First-principles data

compound	space group	case	method	remark	result
HfSiO4	I41/amd	B on Si's site next to interstitial H, charge -1, spin 1/2, about C1 symmetry, nucleus: O with 1 B at 1.44 Å and 2 Hf at 2.12 to 2.26 Å, 1.44 Å from the atom with the most spin	r2SCAN on HSE06 geometries	this charge is never the stable one; in a test radical the isotropic part was over 25% off the all-electron value	isotropic ¹⁷O hyperfine coupling a -44.2 MHz; axial ¹⁷O hyperfine coupling b (A∥ = a + 2b) -6.27 MHz
cubic Y2O3	Ia-3	Zn on Y's site, charge +2, spin 3/2, on the Y site with 6 O at a mean 2.28 Å, about C3 symmetry, nucleus: O with 4 Y at 2.26 to 2.31 Å, 2.82 Å from the atom with the most spin, mean of 3 alike	r2SCAN on HSE06 geometries	a lower, rearranged state exists; the ground state is unsure; in a test radical the isotropic part was over 25% off the all-electron value	isotropic ¹⁷O hyperfine coupling a -1.85 MHz; axial ¹⁷O hyperfine coupling b (A∥ = a + 2b) -2.41 MHz
rutile germanium dioxide	-	Pd_Ge defect, charge -1, spin 1/2, about C2h symmetry, nucleus: O with 3 Ge at 1.84 to 1.90 Å, 4.4 Å from the atom with the most spin, mean of 2 alike	r2SCAN on HSE06 geometries	in a test radical the isotropic part was over 25% off the all-electron value	isotropic ¹⁷O hyperfine coupling a -22.9 MHz; axial ¹⁷O hyperfine coupling b (A∥ = a + 2b) -2.12 MHz
tetragonal SrTiO3	I4/mcm	Na on Sr's site next to Na on Sr's site, charge -1, spin 1/2, about C1 symmetry, nucleus: O with 2 Ti at 1.89 to 2.08 Å and 2 Sr at 2.63 to 2.73 Å, 2.65 Å from the atom with the most spin, mean of 2 alike	PBEsol on HSE06 geometries	this charge is never the stable one; some of the distortion may be the host's own	isotropic ¹⁷O hyperfine coupling a -5.54 MHz; axial ¹⁷O hyperfine coupling b (A∥ = a + 2b) -14.2 MHz; quadrupole coupling eQVzz/h of ¹⁷O -1.57 MHz; net spin on the atom (in its Voronoi cell) 0.092 electrons
beta-Ga2O3	C2/m	Li on Ga's site next to N on O's site, charge 0, spin 1/2, on the O site with 3 Ga at a mean 1.91 Å and the Ga site with 6 O at a mean 2.00 Å, about C1 symmetry, nucleus: O with 3 Ga at 1.83 to 1.94 Å, 2.83 Å from the atom with the most spin	DFT-HSE06	-	isotropic ¹⁷O hyperfine coupling a -6.69 MHz; axial ¹⁷O hyperfine coupling b (A∥ = a + 2b) -3.25 MHz; quadrupole coupling eQVzz/h of ¹⁷O 6.73 MHz; field-gradient asymmetry η 0.06; net spin on the atom (in its Voronoi cell) 0.017 electrons; net s spin on the atom (in its PAW sphere) 0.001 electrons
HfZrO4	Pc	F on O's site next to Ga on Hf's site, polar orthorhombic phase, Hf and Zr in alternate (001) planes, charge -1, spin 1/2, on the O site with 2 Hf and 1 Zr at a mean 2.11 Å, about C1 symmetry, nucleus: O with 1 Ga at 1.98 Å, 2 Zr at 2.15 to 2.21 Å and 1 Hf at 2.21 Å, 1.98 Å from the atom with the most spin	r2SCAN on HSE06 geometries	this charge is never the stable one; in a test radical the isotropic part was over 25% off the all-electron value	isotropic ¹⁷O hyperfine coupling a -74.3 MHz; axial ¹⁷O hyperfine coupling b (A∥ = a + 2b) -7.31 MHz
disilicon dinitride oxide (Si2N2O)	Cmc21	Co_Si defect, charge -1, spin 2, about C1 symmetry, nucleus: O with 1 Si at 1.59 Å and 1 Co at 1.79 Å, 1.79 Å from the atom with the most spin	DFT-HSE06	-	isotropic ¹⁷O hyperfine coupling a -20.1 MHz; axial ¹⁷O hyperfine coupling b (A∥ = a + 2b) -2.80 MHz; quadrupole coupling eQVzz/h of ¹⁷O -3.22 MHz; field-gradient asymmetry η 0.33; net spin on the atom (in its Voronoi cell) 0.187 electrons; net s spin on the atom (in its PAW sphere) 0.010 electrons
α-Al2O3	R-3c	Bi on Al's site, charge -1, spin 1/2, about C3 symmetry, nucleus: O with 3 Al at 1.80 to 1.91 Å, 2.6 Å from the atom with the most spin, mean of 3 alike	r2SCAN on HSE06 geometries	in a test radical the isotropic part was over 25% off the all-electron value	isotropic ¹⁷O hyperfine coupling a -56.0 MHz; axial ¹⁷O hyperfine coupling b (A∥ = a + 2b) -7.40 MHz
monoclinic hafnium oxide	-	Ba_Hf-V_O pair, charge -1, spin 1/2, on the O site with 3 Hf at a mean 2.08 Å, about C1 symmetry, nucleus: O with 3 Hf at 2.06 to 2.17 Å, 3.71 Å from the atom with the most spin	PBEsol on HSE06 geometries	-	isotropic ¹⁷O hyperfine coupling a -6.77 MHz; axial ¹⁷O hyperfine coupling b (A∥ = a + 2b) -1.01 MHz; quadrupole coupling eQVzz/h of ¹⁷O 1.50 MHz; net spin on the atom (in its Voronoi cell) 0.033 electrons
monoclinic zirconia	-	Ge_Zr-Si_Zr pair, charge +1, spin 1/2, about C1 symmetry, nucleus: O with 3 Zr at 2.03 to 2.21 Å, 2.79 Å from the atom with the most spin	PBEsol on HSE06 geometries	-	isotropic ¹⁷O hyperfine coupling a -3.48 MHz; axial ¹⁷O hyperfine coupling b (A∥ = a + 2b) -6.17 MHz; quadrupole coupling eQVzz/h of ¹⁷O -0.52 MHz; net spin on the atom (in its Voronoi cell) 0.039 electrons
MgO	Fm-3m	Zn on Mg's site, charge +1, spin 1/2, about D2h symmetry, nucleus: O with 1 Zn at 2.02 Å and 5 Mg at 2.13 to 2.23 Å, with the most spin, mean of 2 alike	PBEsol on HSE06 geometries	not a gapped ground state in this method	isotropic ¹⁷O hyperfine coupling a -15.5 MHz; axial ¹⁷O hyperfine coupling b (A∥ = a + 2b) -25.6 MHz; quadrupole coupling eQVzz/h of ¹⁷O -4.89 MHz; net spin on the atom (in its Voronoi cell) 0.166 electrons
zirconium silicate (ZrSiO4)	I41/amd	F_O-N_O pair, charge +1, spin 1/2, about Cs symmetry, nucleus: O with 1 Si at 1.63 Å and 2 Zr at 2.12 to 2.30 Å, 2.78 Å from the atom with the most spin, mean of 2 alike	PBEsol on HSE06 geometries	-	isotropic ¹⁷O hyperfine coupling a -8.90 MHz; axial ¹⁷O hyperfine coupling b (A∥ = a + 2b) -5.88 MHz; quadrupole coupling eQVzz/h of ¹⁷O -2.35 MHz; net spin on the atom (in its Voronoi cell) 0.036 electrons
low quartz (silica)	-	F_O-Hf_Si pair, charge 0, spin 1/2, about C1 symmetry, nucleus: O with 1 Si at 1.60 Å and 1 Hf at 1.92 Å, 3.55 Å from the atom with the most spin	DFT-HSE06	this charge is never the stable one	isotropic ¹⁷O hyperfine coupling a -9.38 MHz; axial ¹⁷O hyperfine coupling b (A∥ = a + 2b) -1.53 MHz; quadrupole coupling eQVzz/h of ¹⁷O -3.13 MHz; field-gradient asymmetry η 0.18; net spin on the atom (in its Voronoi cell) 0.026 electrons; net s spin on the atom (in its PAW sphere) 0.001 electrons
A-lanthanum oxide	-	Hf_La-O_i pair, charge +2, spin 1/2, about C1 symmetry, nucleus: O with 1 Hf at 2.05 Å and 3 La at 2.43 to 3.03 Å, 2.43 Å from the atom with the most spin	PBEsol on HSE06 geometries	-	isotropic ¹⁷O hyperfine coupling a -29.9 MHz; axial ¹⁷O hyperfine coupling b (A∥ = a + 2b) -44.8 MHz; quadrupole coupling eQVzz/h of ¹⁷O -5.12 MHz; net spin on the atom (in its Voronoi cell) 0.300 electrons
4H-silicon carbide	P63mc	O_C-Si_C pair, 4H polytype, charge +1, spin 1/2, on the hexagonal site of C and the quasi-cubic site of C, about Cs symmetry, nucleus: O with 3 Si at 1.78 to 1.81 Å, part of the defect, 2.7 Å from the atom with the most spin	DD-PBE0 on HSE06 geometries	this charge is never the stable one	isotropic ¹⁷O hyperfine coupling a -140 MHz; axial ¹⁷O hyperfine coupling b (A∥ = a + 2b) -8.39 MHz; quadrupole coupling eQVzz/h of ¹⁷O 6.41 MHz; net spin on the atom (in its Voronoi cell) 0.101 electrons
rutile titanium dioxide	P42/mnm	Co_Ti defect, charge +2, spin 3/2, about Cs symmetry, nucleus: O with 1 Co at 1.83 Å and 2 Ti at 2.17 to 2.20 Å, with the most spin, mean of 2 alike	DD-PBE0 on HSE06 geometries	a lower, rearranged state exists	isotropic ¹⁷O hyperfine coupling a -13.4 MHz; axial ¹⁷O hyperfine coupling b (A∥ = a + 2b) -36.0 MHz; quadrupole coupling eQVzz/h of ¹⁷O -8.65 MHz; net spin on the atom (in its Voronoi cell) 0.705 electrons